First-principles data

Q: What does ωB97M-V//ωB97X-D3(BJ) give for the pre-reaction complex of the gas-phase protolysis BBr<sub>3</sub> + PH<sub>3</sub> → BBr<sub>2</sub>PH<sub>2</sub> + HBr (multiplicity = 1) (remark: not checked against measurements)?
A: The H(298 K) − ΣH(free reactants, 298 K) is -41.9 kJ mol⁻¹.

Q: What does PBEsol on r²SCAN+rVV10 geometries give for a missing O atom at the (010) 180° domain wall of ferroelectric orthorhombic HfO<sub>2</sub> (space group Pca2₁) (with the tetragonal pattern reversed and the polar layers in register, which is locally Pbca, at -2% biaxial strain across the polar axis, charge +2, defect at (0.25, 0.75, 0.25) of the non-polar parent's cell, 3-fold O site, one defect per 52 Å² of wall, wall moving with oxygen crossing the cation plane) (remark: not checked against measurements; uncorrected for its images' field, which can attract the wall)?
A: The domain-wall step barrier through the defect, easier direction is 0.876 eV, the barrier to the wall stepping through the defect in the less favourable direction is 0.977 eV, the highest overall energy barrier for domain-wall motion past the defect in the easier direction is 1.028 eV and the overall barrier to wall passage through the defect, higher-barrier direction is 1.028 eV.